DFT results

[DFT-PBEsol] Ge1 N2 O1 Ti1 (Cc, no. 9): static permittivity = 9.3
[GAM] Ag1 Cs2 O2 Rb3 Te1 (Pmm2, no. 25) (remark: doubtful): static permittivity = 8.7
[DFT-PBEsol] La1 O8 Ta2 Y1 (P2, no. 3): static permittivity = 17.5
[DFT-PBEsol] Ca2 O8 Ti3 (C2/m, no. 12), 15 GPa: static permittivity = 25.2
[DFT-PBEsol] Ba1 Cu2 O2 (I4_1/amd, no. 141), strained +2.25% in shear between [001] and [100] (remark: doubtful): static permittivity = 16.3
[r2SCAN+D3(BJ)-ATM] Mg1 O4 Sr1 (C2, no. 5): static permittivity = 8.4
[DFT-PBEsol] ordered CaS0.5Se0.5 (R-3m, no. 166), (0001) plane strained biaxially by +1.5%, remaining dimensions unchanged: static permittivity = 12.6
[DFT-PBEsol] Ba3 Ca3 S1 Se5 (Cm, no. 8): static permittivity = 13.3
[DFT-PBEsol] H2 La2 S1 Se1 (P-3m1, no. 164): static permittivity = 14.7
[DFT-PBEsol] titanium dioxide (C2/m, no. 12): static permittivity = 55.2; vs observed: TiO2 (rutile, P42/mnm): static permittivity 100 (ceramic)
[DFT-PBEsol] Cs1 F7 Sc2 (Cmmm, no. 65): static permittivity = 10.0
[DFT-r2SCAN] TeSeO6 (R-3): static permittivity = 17.0